Crystal & Symmetry & System & Functional & Remark & a$_{iso}$(²⁷Al) [MHz] & ²⁷Al anisotropic hyperfine constant b (A∥ = a + 2b) [MHz] \\
\hline
α-Al2O3 & R-3c & Hf on Al's site next to a vacancy of O, charge 0, spin 1/2, about C1 symmetry, nucleus: Al with 5 O at 1.85 to 2.00 Å, 3.15 Å from the atom with the most spin & PBEsol on HSE06 geometries & the isotropic part lacks core polarization & -35.5 & -1.29 \\